Relaxed structures from a DFT study of these cases:
- Hf(NO3)4 adsorbed on a full inhibitor layer of aniline (bound by aniline + OH* → C6H6N* + H2O; 4.2 per nm²) on amorphous HfO2 with 6.7 OH per nm²
- the reaction [C6H6N]* + Hf(NO3)4 → NO3* + [C6H6N]Hf(NO3)3 at a full inhibitor layer of aniline (bound by aniline + OH* → C6H6N* + H2O; 4.2 per nm²) on amorphous HfO2 with 6.7 OH per nm²
- the reaction O-H* + Hf(NO3)4 → O-Hf(NO3)3* + HNO3 at a full inhibitor layer of aniline (bound by aniline + OH* → C6H6N* + H2O; 4.2 per nm²) on amorphous HfO2 with 6.7 OH per nm²
- the reaction Hf(NO3)4 → Hf(NO3)3* + NO3* at a full inhibitor layer of aniline (bound by aniline + OH* → C6H6N* + H2O; 4.2 per nm²) on amorphous HfO2 with 6.7 OH per nm²
- Hf(NO3)4 adsorbed on a full inhibitor layer of aniline (bound by aniline + OH* → C6H6N* + H2O; 4.2 per nm²), less one molecule per cell, on amorphous HfO2 with 6.7 OH per nm²
- the reaction Hf(NO3)4 → Hf(NO3)3* + NO3* at a full inhibitor layer of aniline (bound by aniline + OH* → C6H6N* + H2O; 4.2 per nm²), less one molecule per cell, on amorphous HfO2 with 6.7 OH per nm²
- the reaction O-H* + Hf(NO3)4 → O-Hf(NO3)3* + HNO3 at a full inhibitor layer of aniline (bound by aniline + OH* → C6H6N* + H2O; 4.2 per nm²), less one molecule per cell, on amorphous HfO2 with 6.7 OH per nm²
- the reaction [C6H6N]* + Hf(NO3)4 → NO3* + [C6H6N]Hf(NO3)3 at a full inhibitor layer of aniline (bound by aniline + OH* → C6H6N* + H2O; 4.2 per nm²), less one molecule per cell, on amorphous HfO2 with 6.7 OH per nm²

They can include metastable forms and reference structures, such as a clean host or a free molecule. Learned potentials proposed many of the starting structures, and made any amorphous part.

A slab (C30H39Hf29N9O70), relaxed in r2SCAN+rVV10 with the first 49 atoms held:
177
Lattice="11.0452 0 0 -0.3012 10.8186 0 0 0 35" pbc="T T F"
H 3.936 6.808 6
O 4.147 7.473 6.655
H 0.503 1.544 7.021
H 2.618 3.776 7.005
O 1.034 0.885 7.479
O 1.971 3.436 7.627
H 6.892 8.544 7.691
O 1.544 9.102 7.87
O 9.528 8.735 8.066
Hf 3.057 7.979 8.209
H 4.377 10.627 8.22
O 2.018 6.307 8.3
O 4.565 9.685 8.311
O 6.901 8.257 8.61
Hf -0.088 9.996 8.559
O 10.165 4.413 8.75
Hf 2.333 1.742 8.914
O 4.261 1.958 8.916
Hf 1.026 4.792 8.981
H 6.879 6.044 8.958
O 9.872 0.572 9.287
O 6.962 5.309 9.578
O 7.571 2.533 9.751
Hf 8.725 8.243 9.782
O 1.72 0.124 9.932
Hf 5.617 9.168 10.042
O 1.548 3.061 10.13
Hf 8.717 4.309 10.109
O 3.958 7.954 10.117
Hf 5.618 2.347 10.356
O 9.403 6.454 10.389
O 10.53 9.066 10.431
O 5.564 0.263 10.567
Hf 8.797 1.012 10.78
O 7.66 9.826 10.836
O 0.983 5.385 10.872
O 5.046 4.194 10.951
O 6.887 7.56 10.973
O 9.74 2.813 11.216
Hf 6.206 5.764 11.69
O 1.466 8.172 11.661
Hf 0.733 10.249 11.7
Hf -0.152 6.857 11.828
Hf 0.517 3.438 11.92
O 7.726 4.499 11.956
O 4.279 2.079 12.061
O 6.846 1.814 12.203
Hf 3.387 7.977 12.179
O 5.192 9.052 12.168
O 9.961 0.188 12.263
O 1.002 1.494 12.35
O 4.177 6.126 12.35
Hf 5.153 0.295 12.649
O 10.277 5.036 12.581
O 2.79 10.182 12.553
Hf 4.045 3.955 12.814
O 9.398 8.108 12.79
Hf 7.377 8.696 12.755
O 2.073 4.039 13.159
O 6.745 6.89 13.473
O 6.697 10.461 13.51
Hf 7.474 3.153 13.567
O 5.804 4.34 13.611
O 0.434 9.919 13.724
O 0.369 6.87 13.909
Hf 10.773 1.072 13.986
O -0.055 3.153 14.188
O 8.847 1.755 14.304
O 2.995 8.101 14.266
O 4.449 0.034 14.565
Hf 10.232 5.146 14.561
Hf 10.143 8.615 14.748
O 3.869 2.829 14.811
O 8.285 4.701 14.817
Hf 2.22 10.073 14.78
O 6.482 1.903 14.938
O 7.931 8.752 14.872
H 5.686 4.967 15.007
O 1.572 1.235 15.084
Hf 1.872 3.342 15.102
Hf 7.897 0.154 15.174
O 3.228 5.261 15.221
Hf 7.473 6.657 15.369
Hf 1.884 6.804 15.381
O 9.616 10.541 15.377
O 9.483 6.825 15.599
O 0.754 5.016 15.787
O 0.939 8.636 15.842
Hf 4.849 1.49 15.915
O 5.811 5.391 15.927
H 7.532 3.373 16.565
O 6.513 0.16 16.711
N 3.099 10.685 16.862
Hf 4.153 4.851 17.017
H 3.858 10.041 17.097
H 0.825 0.528 17.249
O 2.556 3.454 17.154
N 6.867 7.46 17.223
N 2.739 6.681 17.436
H 5.919 7.21 17.483
H 3.495 7.365 17.52
H 9.397 8.273 17.52
H 6.279 10.429 17.512
C 7.578 3.269 17.638
N 5.154 2.873 17.692
H 9.679 3.679 17.71
H 2.222 2.865 17.847
H 0.439 5.443 18.008
C 2.803 0.311 18.062
C 1.457 0.694 18.112
C 7.328 8.409 18.102
C 8.674 8.811 18.123
C 8.787 3.458 18.293
H 4.482 2.581 18.406
C 6.411 2.995 18.356
C 1.871 6.955 18.53
H 6.078 5.799 18.693
C 0.688 6.231 18.708
N 5.076 5.639 18.751
C 6.455 9.023 19.03
C 9.106 9.813 18.975
H 10.157 10.07 18.976
H 5.428 8.668 19.091
H 4.62 0.176 19.21
C 3.576 0.477 19.226
C 0.931 1.282 19.262
H 10.932 1.576 19.271
H 3.097 8.537 19.308
C 2.179 7.972 19.435
H 2.774 4.602 19.625
C 6.495 2.897 19.748
C 8.861 3.39 19.681
C -0.159 6.533 19.767
C 8.223 10.458 19.836
H 9.96 5.979 19.878
C 6.899 10.033 19.875
C 4.696 5.494 20.072
H 9.8 3.565 20.193
H 5.597 2.716 20.33
C 3.041 1.048 20.373
C 1.716 1.473 20.393
C 7.704 3.111 20.396
C 3.465 4.904 20.409
H 8.864 0.447 20.471
C 1.332 8.264 20.493
H 6.203 10.499 20.564
C 0.155 7.546 20.666
H 6.503 6.33 20.889
C 5.544 5.878 21.127
H 3.667 1.178 21.248
H 1.593 9.064 21.177
H 1.298 1.933 21.279
H 7.723 3.083 21.48
H 10.525 7.784 21.477
C 3.1 4.712 21.732
H 2.135 4.269 21.955
C 5.18 5.668 22.447
O 7.068 0.866 22.703
O 9.957 1.371 22.667
O 10.445 3.502 22.785
C 3.955 5.083 22.765
O 8.925 9.613 22.81
O 8.086 7.606 23.037
N 9.881 2.547 23.202
H 5.86 5.966 23.237
O 5.094 1.549 23.373
N 8.174 8.733 23.385
N 6.196 1.188 23.616
H 3.67 4.928 23.798
Hf 8.65 0.418 24.138
O 9.113 2.56 24.249
O 7.52 9.235 24.395
O 6.678 1.071 24.809
O 10.236 10.761 25.135
N 10.061 0.129 26.33
O 8.811 0.467 26.305
O 10.695 0.005 27.32

A slab (C30H39Hf29N9O70), relaxed in r2SCAN+rVV10 with the first 49 atoms held:
177
Lattice="11.0452 0 0 -0.3012 10.8186 0 0 0 35" pbc="T T F"
H 3.936 6.808 6
O 4.147 7.473 6.655
H 0.503 1.544 7.021
H 2.618 3.776 7.005
O 1.034 0.885 7.479
O 1.971 3.436 7.627
H 6.892 8.544 7.691
O 1.544 9.102 7.869
O 9.528 8.735 8.066
Hf 3.057 7.979 8.209
H 4.377 10.627 8.22
O 2.018 6.307 8.3
O 4.565 9.685 8.311
O 6.901 8.257 8.61
Hf -0.088 9.996 8.559
O 10.165 4.413 8.75
Hf 2.333 1.742 8.914
O 4.261 1.958 8.916
Hf 1.026 4.792 8.981
H 6.879 6.044 8.958
O 9.872 0.572 9.287
O 6.962 5.309 9.578
O 7.571 2.533 9.751
Hf 8.725 8.243 9.782
O 1.72 0.124 9.932
Hf 5.617 9.168 10.042
O 1.548 3.061 10.13
Hf 8.717 4.309 10.109
O 3.958 7.954 10.117
Hf 5.618 2.347 10.356
O 9.403 6.454 10.389
O 10.53 9.066 10.431
O 5.564 0.263 10.567
Hf 8.797 1.012 10.78
O 7.66 9.826 10.836
O 0.983 5.385 10.872
O 5.046 4.194 10.951
O 6.887 7.56 10.973
O 9.74 2.813 11.216
Hf 6.206 5.764 11.69
O 1.466 8.172 11.661
Hf 0.733 10.249 11.7
Hf -0.152 6.857 11.828
Hf 0.517 3.438 11.92
O 7.726 4.499 11.956
O 4.279 2.079 12.061
O 6.846 1.814 12.203
Hf 3.387 7.977 12.179
O 5.192 9.052 12.168
O 9.962 0.187 12.263
O 1.002 1.493 12.349
O 4.177 6.126 12.35
Hf 5.152 0.294 12.648
O 10.277 5.036 12.582
O 2.791 10.182 12.554
Hf 4.045 3.955 12.814
O 9.399 8.108 12.788
Hf 7.379 8.699 12.754
O 2.073 4.038 13.158
O 6.746 6.893 13.473
O 6.696 10.462 13.509
Hf 7.473 3.154 13.568
O 5.804 4.341 13.61
O 0.434 9.918 13.724
O 0.368 6.87 13.909
Hf 10.775 1.072 13.986
O -0.054 3.153 14.191
O 8.849 1.756 14.299
O 2.996 8.099 14.265
O 4.453 0.031 14.566
Hf 10.23 5.146 14.562
Hf 10.143 8.616 14.748
O 3.87 2.825 14.813
O 8.283 4.701 14.82
Hf 2.223 10.071 14.779
O 6.487 1.904 14.945
O 7.937 8.757 14.866
H 5.679 4.979 15.001
O 1.578 1.234 15.078
Hf 1.873 3.343 15.103
Hf 7.899 0.156 15.171
O 3.225 5.254 15.219
Hf 7.473 6.662 15.367
Hf 1.883 6.803 15.381
O 9.617 10.543 15.382
O 9.482 6.826 15.6
O 0.752 5.019 15.789
O 0.941 8.635 15.842
Hf 4.85 1.487 15.914
O 5.803 5.402 15.921
H 7.517 3.448 16.608
O 6.523 0.155 16.715
N 3.096 10.68 16.862
Hf 4.154 4.849 17.018
H 3.856 10.043 17.11
H 0.797 0.441 17.191
O 2.545 3.457 17.156
N 6.862 7.485 17.209
N 2.741 6.68 17.433
H 5.891 7.291 17.428
H 3.489 7.374 17.511
H 6.301 10.431 17.521
H 9.424 8.16 17.595
N 5.132 2.868 17.693
C 7.555 3.281 17.674
H 2.214 2.863 17.844
H 9.656 3.682 17.787
C 2.764 0.294 18.049
H 0.47 5.408 18.029
C 1.406 0.636 18.064
C 7.348 8.388 18.125
C 8.715 8.704 18.208
C 8.761 3.426 18.349
H 4.452 2.569 18.396
C 6.385 2.965 18.369
C 1.906 6.913 18.561
N 5.091 5.64 18.739
H 6.076 5.876 18.656
C 0.738 6.168 18.752
H 5.429 8.738 19.047
C 6.479 9.026 19.04
C 9.178 9.623 19.136
H 4.554 0.206 19.249
C 3.502 0.484 19.231
C 0.834 1.219 19.192
H 10.827 1.478 19.171
H 10.243 9.809 19.189
H 3.14 8.481 19.355
C 2.235 7.898 19.493
H 2.844 4.517 19.649
C 8.825 3.265 19.73
C 6.459 2.786 19.753
C -0.068 6.411 19.858
H 10.063 5.839 19.979
C 6.954 9.954 19.959
C 8.307 10.274 20.007
C 4.749 5.462 20.063
C 1.585 1.441 20.341
H 5.554 2.574 20.315
H 9.763 3.392 20.26
C 2.92 1.049 20.358
C 7.664 2.946 20.421
C 3.546 4.827 20.42
C 1.431 8.129 20.599
H 6.26 10.43 20.641
H 8.976 0.187 20.715
H 6.542 6.352 20.85
C 0.273 7.384 20.789
C 5.606 5.864 21.105
H 1.134 1.899 21.213
H 3.518 1.197 21.251
H 1.713 8.898 21.308
H 7.686 2.842 21.497
H 10.679 7.572 21.644
C 3.217 4.607 21.749
H 2.275 4.127 21.987
C 5.276 5.632 22.429
C 4.08 5.001 22.768
O 7.082 0.725 22.852
O 4.763 10.698 22.931
O 9.553 1.816 23.068
H 5.96 5.945 23.21
N 6.022 0.317 23.474
O 0.43 2.763 23.521
H 3.818 4.836 23.806
N 10.441 2.305 23.873
O 7.317 3.293 24.192
O 8.742 10.166 24.547
Hf 8.133 1.326 24.66
O 6.129 0.451 24.76
O 10.067 2.237 25.115
N 7.045 3.581 25.431
O 6.54 4.593 25.777
N 8.707 9.972 25.834
O 7.385 2.625 26.237
O 9.103 8.992 26.363
O 8.493 0.162 26.462

A slab (C30H39Hf29N9O70), relaxed in r2SCAN+rVV10 with the first 49 atoms held:
177
Lattice="11.0452 0 0 -0.3012 10.8186 0 0 0 35" pbc="T T F"
H 3.936 6.808 6
O 4.147 7.473 6.655
H 0.503 1.544 7.021
H 2.618 3.776 7.005
O 1.034 0.885 7.479
O 1.971 3.436 7.627
H 6.892 8.544 7.691
O 1.544 9.102 7.869
O 9.528 8.735 8.066
Hf 3.057 7.979 8.209
H 4.377 10.627 8.22
O 2.018 6.307 8.3
O 4.565 9.685 8.311
O 6.901 8.257 8.61
Hf -0.088 9.996 8.559
O 10.165 4.413 8.75
Hf 2.333 1.742 8.914
O 4.261 1.958 8.916
Hf 1.026 4.792 8.981
H 6.879 6.044 8.958
O 9.872 0.572 9.287
O 6.962 5.309 9.578
O 7.571 2.533 9.751
Hf 8.725 8.243 9.782
O 1.72 0.124 9.932
Hf 5.617 9.168 10.042
O 1.548 3.061 10.13
Hf 8.717 4.309 10.109
O 3.958 7.954 10.117
Hf 5.618 2.347 10.356
O 9.403 6.454 10.389
O 10.53 9.066 10.431
O 5.564 0.263 10.567
Hf 8.797 1.012 10.78
O 7.66 9.826 10.836
O 0.983 5.385 10.872
O 5.046 4.194 10.951
O 6.887 7.56 10.973
O 9.74 2.813 11.216
Hf 6.206 5.764 11.69
O 1.466 8.172 11.661
Hf 0.733 10.249 11.7
Hf -0.152 6.857 11.828
Hf 0.517 3.438 11.92
O 7.726 4.499 11.956
O 4.279 2.079 12.061
O 6.846 1.814 12.203
Hf 3.387 7.977 12.179
O 5.192 9.052 12.168
O 9.961 0.189 12.263
O 1.002 1.493 12.35
O 4.178 6.126 12.35
Hf 5.152 0.294 12.65
O 10.276 5.036 12.581
O 2.79 10.183 12.553
Hf 4.046 3.955 12.815
O 9.397 8.109 12.791
Hf 7.376 8.695 12.757
O 2.074 4.037 13.156
O 6.746 6.889 13.475
O 6.697 10.46 13.511
Hf 7.476 3.152 13.566
O 5.806 4.339 13.613
O 0.433 9.919 13.723
O 0.369 6.87 13.907
Hf 10.772 1.071 13.985
O -0.055 3.153 14.187
O 8.847 1.754 14.307
O 2.995 8.102 14.265
O 4.447 0.032 14.566
Hf 10.233 5.146 14.561
Hf 10.143 8.614 14.748
O 3.87 2.829 14.81
O 8.287 4.699 14.819
Hf 2.217 10.074 14.781
O 6.483 1.902 14.939
O 7.928 8.749 14.877
H 5.7 4.956 15.003
O 1.572 1.235 15.084
Hf 1.873 3.342 15.099
Hf 7.897 0.151 15.176
O 3.227 5.26 15.211
Hf 7.476 6.655 15.373
Hf 1.887 6.805 15.378
O 9.616 10.539 15.374
O 9.486 6.825 15.599
O 0.756 5.015 15.786
O 0.94 8.638 15.84
Hf 4.848 1.49 15.913
O 5.818 5.382 15.927
H 7.564 3.321 16.58
O 6.506 0.156 16.708
N 3.092 10.692 16.867
Hf 4.157 4.85 17.007
O 2.561 3.454 17.15
H 3.849 10.046 17.104
N 6.883 7.434 17.242
H 0.827 0.567 17.26
N 2.753 6.686 17.427
H 5.959 7.137 17.537
H 3.513 7.367 17.511
H 9.386 8.341 17.492
H 6.263 10.417 17.504
N 5.163 2.871 17.686
C 7.591 3.251 17.657
H 2.217 2.875 17.846
H 9.69 3.663 17.756
H 0.448 5.455 17.993
C 2.805 0.33 18.066
C 1.463 0.73 18.12
C 7.322 8.411 18.099
C 8.652 8.865 18.094
C 8.788 3.46 18.329
H 4.484 2.588 18.396
C 6.41 3.003 18.362
C 1.87 6.982 18.502
H 6.066 5.692 18.734
C 0.684 6.261 18.676
N 5.052 5.609 18.762
C 9.058 9.9 18.919
H 10.098 10.197 18.898
C 6.441 9.008 19.032
H 5.428 8.618 19.114
H 4.623 0.176 19.207
C 3.583 0.493 19.225
C 0.952 1.336 19.267
H 10.957 1.647 19.28
H 3.083 8.58 19.265
C 2.161 8.02 19.387
H 2.744 4.606 19.64
C 8.837 3.439 19.719
C -0.181 6.587 19.713
C 6.469 2.954 19.759
H 9.937 6.035 19.822
C 8.165 10.525 19.785
C 6.86 10.047 19.854
C 4.621 5.584 20.078
H 9.767 3.63 20.241
H 5.558 2.798 20.329
H 8.783 0.539 20.399
C 3.063 1.081 20.37
C 1.745 1.528 20.393
C 7.666 3.187 20.423
C 3.381 5.017 20.418
C 1.296 8.337 20.423
H 6.158 10.497 20.548
C 0.117 7.621 20.592
H 6.391 6.503 20.886
C 5.419 6.08 21.125
H 1.545 9.153 21.093
H 3.695 1.207 21.242
H 1.341 2.007 21.275
H 10.472 7.879 21.385
H 7.665 3.197 21.508
C 2.941 4.987 21.732
H 1.967 4.564 21.954
C 4.982 6.028 22.439
O 9.964 1.346 22.618
O 7.086 0.846 22.684
O 8.95 9.577 22.682
O 10.436 3.474 22.809
C 3.736 5.491 22.757
O 8.103 7.564 22.831
N 9.888 2.499 23.2
H 5.622 6.413 23.225
N 8.197 8.676 23.224
O 5.114 1.464 23.414
N 6.223 1.108 23.624
H 3.394 5.463 23.784
Hf 8.689 0.328 24.074
O 9.141 2.466 24.261
O 7.548 9.141 24.255
O 6.722 0.937 24.803
O 10.294 10.647 25.02
O 8.884 0.29 26.239
N 9.836 10.782 26.23
O 10.488 10.626 27.203

A slab (C30H38Hf29N8O67), relaxed in r2SCAN+rVV10 with the first 49 atoms held:
172
Lattice="11.0452 0 0 -0.3012 10.8186 0 0 0 35" pbc="T T F"
H 3.936 6.808 6
O 4.147 7.473 6.655
H 0.503 1.544 7.021
H 2.618 3.776 7.005
O 1.034 0.885 7.479
O 1.971 3.436 7.627
H 6.892 8.544 7.691
O 1.544 9.102 7.869
O 9.528 8.735 8.066
Hf 3.057 7.979 8.209
H 4.377 10.627 8.22
O 2.018 6.307 8.3
O 4.565 9.685 8.311
O 6.901 8.257 8.61
Hf -0.088 9.996 8.559
O 10.165 4.413 8.75
Hf 2.333 1.742 8.914
O 4.261 1.958 8.916
Hf 1.026 4.792 8.981
H 6.879 6.044 8.958
O 9.872 0.572 9.287
O 6.962 5.309 9.578
O 7.571 2.533 9.751
Hf 8.725 8.243 9.782
O 1.72 0.124 9.932
Hf 5.617 9.168 10.042
O 1.548 3.061 10.13
Hf 8.717 4.309 10.109
O 3.958 7.954 10.117
Hf 5.618 2.347 10.356
O 9.403 6.454 10.389
O 10.53 9.066 10.431
O 5.564 0.263 10.567
Hf 8.797 1.012 10.78
O 7.66 9.826 10.836
O 0.983 5.385 10.872
O 5.046 4.194 10.951
O 6.887 7.56 10.973
O 9.74 2.813 11.216
Hf 6.206 5.764 11.69
O 1.466 8.172 11.661
Hf 0.733 10.249 11.7
Hf -0.152 6.857 11.828
Hf 0.517 3.438 11.92
O 7.726 4.499 11.956
O 4.279 2.079 12.061
O 6.846 1.814 12.203
Hf 3.387 7.977 12.179
O 5.192 9.052 12.168
O 9.995 0.211 12.242
O 1.047 1.514 12.364
O 4.169 6.125 12.361
O 10.26 5.048 12.572
O 2.778 10.139 12.579
Hf 5.207 0.314 12.651
Hf 4.058 3.934 12.787
O 9.4 8.114 12.781
Hf 7.371 8.686 12.76
O 2.078 4.163 13.202
O 6.726 6.892 13.473
O 6.716 10.468 13.499
Hf 7.436 3.18 13.586
O 5.771 4.355 13.612
O 0.434 9.927 13.727
O 0.372 6.855 13.941
Hf 10.768 1.088 13.985
O -0.057 3.166 14.115
O 8.835 1.782 14.323
O 2.975 8.022 14.323
O 4.424 0.075 14.518
Hf 10.168 5.154 14.556
O 3.79 2.818 14.725
Hf 10.112 8.611 14.739
Hf 2.218 10.056 14.753
O 6.432 1.888 14.869
O 8.222 4.699 14.869
O 7.901 8.758 14.855
Hf 1.856 3.385 15.037
O 1.54 1.269 15.145
Hf 7.893 0.164 15.179
O 9.603 10.549 15.303
H 5.258 5.27 15.369
Hf 7.397 6.676 15.414
Hf 1.831 6.806 15.486
O 9.435 6.824 15.555
O 0.657 4.954 15.807
O 3.056 5.072 15.821
O 0.91 8.628 15.849
Hf 4.808 1.534 15.873
O 5.598 5.72 16.166
H 6.858 3.67 16.485
O 6.503 0.241 16.715
H 4.04 9.988 16.802
N 3.236 10.618 16.762
H 9.632 8.565 17.142
N 7.131 7.583 17.287
H 1.284 0.98 17.524
C 6.986 3.402 17.52
H 9.068 3.888 17.509
H 6.343 10.596 17.561
N 4.589 2.948 17.653
Hf 3.955 5.202 17.689
N 2.516 6.976 17.666
H 6.264 7.288 17.729
H 3.07 7.829 17.768
C 8.948 9.13 17.764
H 0.407 5.311 17.95
C 7.671 8.613 18.012
C 3.159 0.105 18.075
C 8.232 3.539 18.109
H 10.435 10.565 18.228
C 1.947 0.745 18.349
H 3.936 2.57 18.341
C 5.885 2.986 18.273
C 1.377 7.144 18.53
C 9.436 10.225 18.459
H 6.359 5.615 18.638
C 0.348 6.2 18.562
N 5.447 5.951 18.94
H 4.688 10.193 18.927
C 6.946 9.217 19.065
C 3.727 10.644 19.137
O 2.916 4.535 19.33
H 9.484 5.673 19.362
C 10.283 6.403 19.376
C 1.269 8.264 19.352
H 5.997 8.782 19.35
H 2.064 8.993 19.362
C 8.401 3.27 19.459
C 8.702 10.817 19.475
C 6.073 2.66 19.618
C 1.581 0.986 19.668
C 7.457 10.28 19.791
H 0.603 1.415 19.865
H 9.362 3.415 19.926
H 9.394 0.837 20.034
H 3.683 7.553 20.111
H 5.233 2.307 20.203
C 7.319 2.819 20.206
C 5.574 6.53 20.192
C 10.196 7.507 20.209
C 0.185 8.431 20.198
C 3.659 0.077 20.445
H 7.505 5.675 20.598
H 6.874 10.691 20.608
C 2.413 0.624 20.723
C 4.576 7.374 20.697
H 9.323 7.66 20.832
H 0.149 9.297 20.847
O 0.225 4.147 20.915
C 6.727 6.333 20.971
Hf 2.403 4.408 21.173
H 7.448 2.591 21.258
H 4.038 10.649 21.251
O 2.005 6.464 21.532
H 2.101 0.764 21.746
N 0.122 3.173 21.768
O 3.868 2.958 21.899
C 4.721 7.984 21.935
O 10.122 2.706 22.105
O 1.257 2.769 22.185
C 6.872 6.961 22.196
H 3.914 8.601 22.315
O 4.179 5.025 22.362
N 4.636 3.837 22.481
C 5.872 7.794 22.69
N 1.559 6.397 22.76
H 7.77 6.789 22.778
O 5.645 3.55 23.039
O 1.505 5.209 23.2
O 1.249 7.375 23.367
H 5.983 8.273 23.655

A slab (C30H39Hf29N9O70), relaxed in r2SCAN+rVV10 with the first 49 atoms held:
177
Lattice="11.0452 0 0 -0.3012 10.8186 0 0 0 35" pbc="T T F"
H 3.936 6.808 6
O 4.147 7.473 6.655
H 0.503 1.544 7.021
H 2.618 3.776 7.005
O 1.034 0.885 7.479
O 1.971 3.436 7.627
H 6.892 8.544 7.691
O 1.544 9.102 7.869
O 9.528 8.735 8.066
Hf 3.057 7.979 8.209
H 4.377 10.627 8.22
O 2.018 6.307 8.3
O 4.565 9.685 8.311
O 6.901 8.257 8.61
Hf -0.088 9.996 8.559
O 10.165 4.413 8.75
Hf 2.333 1.742 8.914
O 4.261 1.958 8.916
Hf 1.026 4.792 8.981
H 6.879 6.044 8.958
O 9.872 0.572 9.287
O 6.962 5.309 9.578
O 7.571 2.533 9.751
Hf 8.725 8.243 9.782
O 1.72 0.124 9.932
Hf 5.617 9.168 10.042
O 1.548 3.061 10.13
Hf 8.717 4.309 10.109
O 3.958 7.954 10.117
Hf 5.618 2.347 10.356
O 9.403 6.454 10.389
O 10.53 9.066 10.431
O 5.564 0.263 10.567
Hf 8.797 1.012 10.78
O 7.66 9.826 10.836
O 0.983 5.385 10.872
O 5.046 4.194 10.951
O 6.887 7.56 10.973
O 9.74 2.813 11.216
Hf 6.206 5.764 11.69
O 1.466 8.172 11.661
Hf 0.733 10.249 11.7
Hf -0.152 6.857 11.828
Hf 0.517 3.438 11.92
O 7.726 4.499 11.956
O 4.279 2.079 12.061
O 6.846 1.814 12.203
Hf 3.387 7.977 12.179
O 5.192 9.052 12.168
O 9.977 0.178 12.236
O 1.006 1.486 12.307
O 4.16 6.103 12.329
O 10.306 5.032 12.605
O 2.82 10.165 12.562
Hf 5.158 0.295 12.658
Hf 4.002 3.999 12.652
O 9.358 8.085 12.751
Hf 7.348 8.691 12.775
O 2.13 3.936 13.285
O 6.651 6.876 13.468
O 6.659 10.457 13.579
Hf 7.397 3.102 13.662
O 5.61 4.14 13.706
O 0.437 9.877 13.69
O 0.364 6.882 13.907
Hf 10.79 1.057 13.952
O -0.033 3.135 14.147
O 3.023 8.066 14.24
O 8.83 1.724 14.258
O 4.369 0.313 14.54
Hf 10.184 5.085 14.61
O 8.172 4.754 14.661
Hf 10.138 8.551 14.703
Hf 2.22 10.142 14.738
O 7.915 8.714 14.853
O 1.619 1.167 14.977
Hf 7.947 0.137 15.22
O 6.507 1.902 15.164
H 5.606 4.847 15.157
Hf 1.816 3.416 15.259
O 9.632 10.499 15.301
Hf 7.416 6.611 15.358
Hf 1.928 6.862 15.438
O 3.194 5.143 15.605
O 9.422 6.779 15.58
O 0.77 5.139 15.782
O 0.884 8.614 15.831
O 3.585 2.744 16.111
O 5.837 5.22 16.058
Hf 4.962 1.247 16.241
O 9.629 3.555 16.387
N 3.251 10.377 16.811
O 6.3 10.809 16.823
O 0.551 2.747 16.925
N 10.311 2.651 16.907
H 3.846 9.548 16.878
Hf 4.295 4.427 17.243
N 6.816 7.443 17.2
H 9.297 8.425 17.157
H 1.19 0.644 17.32
O 9.789 1.659 17.389
H 3.913 7.044 17.399
N 2.936 7.333 17.352
H 5.958 7.074 17.591
H 6.421 10.218 17.589
C 8.67 8.832 17.936
H 7.555 2.751 18.028
H 0.599 8.417 18.015
C 7.374 8.321 18.099
C 2.697 10.622 18.091
C 1.753 0.418 18.212
N 4.925 2.425 18.184
O 8.887 5.046 18.335
H 6.425 5.472 18.325
H 4.012 2.119 18.538
H 2.072 3.726 18.484
O 2.468 4.615 18.475
C 2.479 7.554 18.604
H 10.183 10.147 18.628
N 10.017 5.11 18.702
O 10.706 6.203 18.671
N 5.537 5.242 18.766
C 9.195 9.755 18.821
C 1.214 8.133 18.858
C 7.21 2.51 19.027
O 10.688 4.146 19.21
C 6.658 8.76 19.232
H 4.415 9.913 19.17
C 5.855 2.294 19.255
C 3.418 10.329 19.255
H 5.681 8.326 19.419
C 1.235 0.714 19.468
H 0.27 1.205 19.54
H 4.17 6.663 19.58
C 3.216 7.133 19.748
H 9.151 2.661 19.908
C 8.481 10.17 19.937
H 7.654 6.277 20.034
C 8.102 2.473 20.088
C 5.74 5.295 20.147
Hf 1.223 5.522 20.073
C 7.207 9.655 20.141
C 0.751 8.29 20.152
H 10.796 8.673 20.304
C 5.422 2.004 20.548
C 2.876 10.581 20.502
H 9.202 0.069 20.628
C 1.923 0.35 20.619
H 4.363 1.892 20.742
O 1.815 3.651 20.701
H 3.92 4.283 20.653
C 6.886 5.894 20.696
C 4.778 4.81 21.042
C 2.784 7.375 21.049
H 6.63 9.962 21.006
O 10.382 5.831 21.245
C 1.522 7.922 21.261
C 7.668 2.199 21.38
H 3.445 10.332 21.391
H 1.493 0.521 21.597
C 6.323 1.949 21.602
N 1.417 3.002 21.833
O 0.228 2.784 21.946
H 3.407 7.056 21.877
C 7.037 6.027 22.067
H 8.377 2.193 22.201
H 1.144 8.068 22.264
C 4.929 4.945 22.415
O 1.121 5.471 22.352
N -0.145 5.668 22.414
H 7.933 6.492 22.456
H 5.955 1.761 22.605
O 2.299 2.672 22.584
C 6.056 5.564 22.94
H 4.166 4.538 23.069
O 10.283 5.729 23.43
H 6.182 5.668 24.011
